{"compound": "La3C2I", "space_group": "P-3m1, #164", "method": "DFT (PBE)", "V/N [Å^3/atom]": 25}
{"compound": "MoWS4", "system": "sheet, +4.5% uniaxial strain in its plane, at right angles to a shortest lattice vector, other dimensions held", "method": "HSEsol", "ionization potential (IP) [eV]": 6.2}
{"compound": "SrNiBi4", "space_group": "Pmma", "method": "DFT (PBE)", "a-axis lattice constant [Å]": 10.20, "b lattice parameter [Å]": 4.110, "lattice constant c [Å]": 8.494}
{"compound": "Bi3SbTe6", "system": "atomically thin sheet, +1.6% in-plane biaxial strain", "method": "MS2", "electron affinity [eV]": 4.6}
{"compound": "Ta3WMo4N4", "space_group": "P4mm, #99", "system": "biaxial ε∥ = +1.5%, (001) plane", "method": "DFT (PBEsol)", "a-axis lattice constant [Å]": 3.104, "lattice constant c [Å]": 15.32, "D_calc [g/cm³]": 13.12, "average nearest-neighbour interatomic distance [Å]": 2.155, "shortest W–neighbor distance in the first coordination shell [Å]": 2.195, "maximum first-shell W–neighbour separation r_max [Å]": 2.217}
{"compound": "TiO2", "space_group": "P6222", "system": "-4.5% biaxial strain in the (11-20) plane, other dimensions held", "method": "GFN1-xTB (tight binding)", "strain energy [meV per atom]": 30.52, "average in-plane stress (tensile positive) [GPa]": -6.826}
{"compound": "CrTiN2", "space_group": "P4/mmm, #123", "system": "uniaxial [001] strain of +1.2%", "method": "MACE-MPA-0 (machine-learned potential)", "V/N [Å^3/atom]": 9}
{"compound": "CoNiAl", "space_group": "I4mm", "system": "+3% uniaxial strain along [110], other dimensions held", "method": "DFT (PBE)", "average nearest-neighbour interatomic distance [Å]": 2.465, "shortest Al–neighbor distance in the first coordination shell [Å]": 2.463, "maximum first-shell Al–neighbour separation r_max [Å]": 2.517}
{"compound": "Pt2Zn3", "space_group": "P63/mmc", "method": "SevenNet-0 (machine-learned potential)", "stiffness matrix element C11 [GPa]": 91.43, "stiffness matrix element C12 [GPa]": 95.11, "stiffness matrix element C13 [GPa]": 106.8, "stiffness matrix element C33 [GPa]": 187.9, "stiffness matrix element C44 [GPa]": 39.37}
{"compound": "Ca2MnCoO6", "space_group": "P4/mmm, #123", "method": "PET-OMat-S (machine-learned potential)", "V/N [Å^3/atom]": 11}
{"compound": "WPt2", "space_group": "Immm, #71", "method": "vdW-DF-cx", "enthalpy of formation [eV/atom]": -0.4}
{"compound": "gallium arsenide", "system": "+3% axial strain along [110] at fixed cross-section", "method": "DFT (PBE)", "lowest zone-center optical phonon frequency (negative if imaginary) [cm^-1]": 241.3}
{"compound": "Zr2CO", "space_group": "Imma, #74", "method": "SevenNet-0 (machine-learned potential)", "modulus of rigidity (Hill average) [GPa]": 84.80, "aggregate Young's modulus Y (VRH) [GPa]": 225.5, "max. Γ phonon freq. (computed cell) [cm^-1]": 550.0, "total-energy difference E − E(ordered R-3m) [meV per atom]": 53.28}
{"compound": "CsPbBr2Cl", "space_group": "P4/mmm, #123", "system": "biaxial ε∥ = -2%, (110) plane", "method": "AM05", "strain energy [meV per atom]": 4.027, "average in-plane stress (tensile positive) [GPa]": -0.856}
{"compound": "bismuth sulfide", "system": "atomically thin sheet, uniaxial Δa/a0 = +3%, with a the shortest lattice vector", "method": "DFT (PBEsol)", "remark": "doubtful", "direction-averaged hole mass mh (harmonic mean) [m0]": 0.846}
{"compound": "Au2Ag2In", "space_group": "P3m1, #156", "method": "DFT (PBEsol)", "V/N [Å^3/atom]": 18}
{"compound": "HfSnW2N4O4", "space_group": "Cm, #8", "method": "PET-OMat-S (machine-learned potential)", "remark": "without LO-TO splitting", "ω_max(Γ) [cm^-1]": 903}
{"compound": "HfBiCl", "system": "atomically thin sheet, +1% in-plane biaxial strain", "method": "DFT (PBE)", "remark": "without LO-TO splitting", "ω_max(Γ) [cm^-1]": 274}
{"compound": "ordered Hf0.5Zr0.5Se2", "system": "atomically thin sheet, uniaxial Δa/a0 = +3%, with a the shortest lattice vector", "method": "DFT-LDA", "in-plane transverse strain [%]": -0.607}
{"compound": "TlGaSeTe", "space_group": "R3m, #160", "system": "+3.6% shear, axes [1-100] and [0001]", "method": "PBE+D4", "remark": "doubtful: the cell may not be fully relaxed", "strain energy [meV per atom]": 1.545, "τ [GPa]": 0.572}
{"compound": "TaMo3S8", "space_group": "Imm2, #44", "system": "uniaxial [001] strain of +1%", "method": "r²SCAN+rVV10", "remark": "doubtful", "N(E) within ~0.4 eV of EF [states/eV per atom]": 0.214}
{"compound": "ordered GaTe0.125Se0.875", "space_group": "P3m1, #156", "method": "PET-OMat-S+D3(BJ) (machine-learned potential)", "bulk modulus [GPa]": 30}
{"compound": "LiMn2S4", "space_group": "Fd-3m, #227", "system": "uniaxial [110] strain of -1.5%", "method": "DFT (PBE)", "net spin moment [μ_B/atom]": 0.7}
{"compound": "PbIrPAs", "space_group": "P3m1", "system": "+2% biaxial strain in the (0001) plane", "method": "r2SCAN meta-GGA", "V/N [Å^3/atom]": 26}
{"compound": "TaW3", "space_group": "Fm-3m", "method": "DFT (PBEsol)", "V/N [Å^3/atom]": 16}
{"compound": "InAlO3", "space_group": "R32, #155", "system": "biaxial ε∥ = +0.5%, (0001) plane", "method": "PBE+D3(BJ)", "electron effective mass m* [m0]": 0.26}
{"compound": "Zr4Mo2ON", "space_group": "P-3m1, #164", "method": "DFT-LDA", "N(E) within ~0.2 eV of EF [states/eV per atom]": 0.889}
{"compound": "Nb4ZrN5", "space_group": "R-3m, #166", "method": "PET-OMat-S (machine-learned potential)", "stiffness matrix element C44 [GPa]": 152.5, "VRH Poisson's ratio": 0.353, "longitudinal wave velocity of the polycrystalline aggregate [km s⁻¹]": 6.934, "polycrystalline shear wave velocity [km s⁻¹]": 3.301, "Debye temperature ΘD from the average sound velocity [K]": 493.3}
{"compound": "InSbSe2Te", "space_group": "R3m, #160", "system": "lattice parameters set to BiSbSe2Te values", "method": "PBE+D3(BJ)", "average nearest-neighbour interatomic distance [Å]": 2.845, "⟨dNN⟩ (In site, 6-fold coordination) [Å]": 2.927}
{"compound": "ordered Hf0.5Zr0.5O2", "space_group": "Cmmm, #65", "method": "WC", "calculated bandgap energy [eV]": 3.6}
{"compound": "Co2PtNi2", "space_group": "R3m, #160", "system": "biaxial ε∥ = +2.4%, (11-20) plane", "method": "DFT (PBEsol)", "a-axis lattice constant [Å]": 2.606, "lattice constant c [Å]": 31.28, "D_calc [g/cm³]": 11.88, "average nearest-neighbour interatomic distance [Å]": 2.478, "shortest Ni–neighbor distance in the first coordination shell [Å]": 2.484, "maximum first-shell Ni–neighbour separation r_max [Å]": 2.715}
{"compound": "ordered Ga0.5Al0.5Bi", "space_group": "P-4m2, #115", "system": "uniaxial [001] strain of +2%", "method": "RPBE", "remark": "without LO-TO splitting", "ω_max(Γ) [cm^-1]": 265}